the 180° domain wall on (010) in polar orthorhombic (Pca21) ZrO2, with the tetragonal pattern kept and the polar layers shifted by half a cell, strained across the polar axis by 0% along a and -1.5% along b
functional: HSE06 on r²SCAN+rVV10 geometries
remark: not checked against measurements
computed VBM–CBM gap (of a single domain, on the supercell's k-mesh): 5.5 eV
computed VBM–CBM gap (with the walls, on the supercell's k-mesh): 5.5 eV
valence band maximum relative to that of a single domain: 0.06 eV
CBM shift with respect to the single domain: 0.02 eV

Ge-doped wurtzite Zn₀.₆₇Mg₀.₃₃O with Ge on 2.08% of cation sites and charge-compensating vacancies on 2.08% of cation sites, fully relaxed, single Zn₃₀Mg₁₆GeO₄₈ SQS
functional: HSE06 on r²SCAN+rVV10 geometries
remark: this method missed its lab check
computed VBM–CBM gap (counting any defect levels): 2.9 eV

5-layer stack of WSe2 in AbA BaB CbC BaB AbA stacking, sites labeled bottom to top, uppercase for anions and lowercase for cations
functional: rev-vdW-DF2 with spin-orbit coupling
remark: not checked against measurements
computed VBM–CBM gap: 0.9 eV

antipolar orthorhombic (Pbca) Hf₀.₅Zr₀.₅O₂ doped with 12.5 cat.% Sm, charge-compensated by oxygen vacancies on 3.12% of the O sites, fully relaxed, single Hf₁₄Zr₁₄Sm₄O₆₂ SQS
functional: HSE06 on r²SCAN+rVV10 geometries
remark: not checked against measurements; 4f levels left out
computed VBM–CBM gap (counting any defect levels): 5.3 eV

rutile cell of 8 TiO₂ formula units with 2 Ti replaced with Ga and 1 O atom removed, lowest-energy configuration found, (101) film coherently strained to IrO₂, space group P1
functional: HSE06 on r²SCAN+rVV10 geometries
remark: not checked against measurements; for one orientation of the dopants
computed VBM–CBM gap: 3.7 eV

m-Hf₀.₅Zr₀.₅O₂ (space group P21/c) with substitutional La at 6.25% and Al at 6.25% of cation sites plus charge-compensating vacancies at 3.12% of O sites, fully relaxed, single Hf₁₄Zr₁₄La₂Al₂O₆₂ SQS
functional: DFT-HSE06
remark: not checked against measurements
computed VBM–CBM gap (counting any defect levels): 5.6 eV

wurtzite GaN with 4.17% Li and 8.33% Zr on the cation sublattice, zero pressure, single Ga₄₂Zr₄Li₂N₄₈ SQS realization, uniform (no nucleation or domain walls) switching through the layered hexagonal structure
functional: HSE06 on r²SCAN+rVV10 geometries
computed VBM–CBM gap (at the transition state): 2.5 eV

Sn-doped antipolar orthorhombic Pbca ZrO₂ with 37.5% of the cation sites occupied by Sn, fully relaxed, single Zr₂₀Sn₁₂O₆₄ SQS
functional: DFT-r2SCAN
remark: not checked against measurements
computed VBM–CBM gap (counting any defect levels): 3.5 eV

w-Al₀.₇₅Sc₀.₂₅N with Be at 6.25% of the metal sites and charge-balancing vacancies at 2.08% of the N sites, fully relaxed, single Al₃₃Sc₁₂Be₃N₄₇ SQS
functional: DFT-HSE06
remark: this method missed its lab check
computed VBM–CBM gap (counting any defect levels): 3.5 eV

tetragonal (P42/nmc) Hf0.5Zr0.5O2 with Ga on 6.25% of the cation sites, Sc on 6.25% of the cation sites and compensating vacancies on 3.12% of the O sites, stress-free, one quasi-random Hf14Zr14Ga2Sc2O62 cell
functional: DFT (LDA)
remark: not checked against measurements
computed VBM–CBM gap (counting any defect levels): 4.0 eV

wurtzite ZnO with 8.33% Li and 8.33% B on the cation sublattice, fully relaxed, single Zn₄₀Li₄B₄O₄₈ SQS
functional: DFT-PBEsol
remark: the same calculation in HSE06 missed its lab check
computed VBM–CBM gap (counting any defect levels): 0.9 eV

zinc blende Al₀.₈₃Sc₀.₁₇N doped with 2.08% Gd on the cation sites, fully relaxed, single Al₃₉Sc₈GdN₄₈ SQS
functional: DFT-PBEsol
remark: the same calculation in HSE06 missed its lab check; 4f levels left out
computed VBM–CBM gap (counting any defect levels): 2.8 eV

Hf₀.₅Zr₀.₅O₂ (polar orthorhombic Pca2₁) doped with Sb on 12.5% of the cation sublattice and charge-balanced by vacancies on 3.12% of O sites, fully relaxed, single Hf₁₄Zr₁₄Sb₄O₆₂ SQS
functional: HSE06 on r²SCAN+rVV10 geometries
remark: not checked against measurements
computed VBM–CBM gap (counting any defect levels): 3.4 eV

monoclinic (P21/c) Hf0.5Zr0.5O2 with Gd on 12.5% of the cation sites, Ce on 6.25% of the cation sites and compensating vacancies on 3.12% of the O sites, stress-free, one quasi-random Hf13Zr13Gd4Ce2O62 cell
functional: DFT (LDA)
remark: not checked against measurements; 4f levels left out
computed VBM–CBM gap (counting any defect levels): 1.8 eV

ZrO₂ (polar orthorhombic Pca2₁) doped with Ba on 3.12% of the cation sublattice and charge-balanced by vacancies on 1.56% of O sites, (111) film, equibiaxial strain +1%, one SQS realization (Zr₃₁BaO₆₃), lowest unconstrained path found for polarization switching in 32 f.u.
functional: HSE06 on r²SCAN+rVV10 geometries
computed VBM–CBM gap (at the transition state): 5.4 eV

wurtzite GaN with 25% Mg and 25% Hf on the cation sublattice, fully relaxed, single Ga₂₄Mg₁₂Hf₁₂N₄₈ SQS
functional: DFT-HSE06
remark: this method missed its lab check
computed VBM–CBM gap (counting any defect levels): 2.9 eV